{"compound": "Ti3MoRuCo", "space_group": "P4mm", "method": "r²SCAN", "unit-cell parameter a [angstrom]": 3.062, "cell length c [angstrom]": 9.188}
{"compound": "Sn4CuAg3La2", "space_group": "P-4m2", "method": "r2SCAN+SOC", "electronic DOS in a window of about ±0.4 eV centered on the Fermi energy [states/eV per atom]": 0.368}
{"compound": "InPd12Zr3", "space_group": "P4/mmm", "system": "neutral zirconium vacancy (VZr) (site 2 of 2), 32-atom cell", "method": "r²SCAN", "mean outward NN displacement Δr around the defect [angstrom]": -0.032, "maximum change in position of a host atom [angstrom]": 0.173}
{"compound": "In3Se4(110) surface", "space_group": "C2/m", "system": "11.4 Å film", "method": "PBEsol", "surface energy per unit area [J/m2]": 0.25}
{"compound": "IrMnLiO6(11-20) surface", "space_group": "P312", "system": "10.0 Å film", "method": "PET-OMat-S (machine-learned potential)", "surface energy per unit area [J/m2]": 0.53}
{"compound": "Ba2SiGeTe6", "space_group": "P1", "method": "MS0", "V/N [Å^3/atom]": 39.2}
{"compound": "Fe14CoSi", "space_group": "Cmmm", "method": "r²SCAN", "electronic DOS in a window of about ±0.4 eV centered on the Fermi energy [states/eV per atom]": 0.554, "spin polarization P close to the Fermi level [%]": -39.40, "highest spin magnetic moment among all atomic sites [μ_B]": 2.786}
{"compound": "GaHf4GeC2(11-20) surface", "space_group": "P-6m2", "system": "4.9 Å film", "method": "HISS", "remark": "doubtful: it includes the strain energy of another functional's geometry", "surface energy per unit area [J/m2]": 2.50}